DFT results

With r2SCANh, we obtain for Zn₃Be₈GaTe₁₂ (#1) (treated as non-magnetic) a volume of 24.6 Å³ per atom.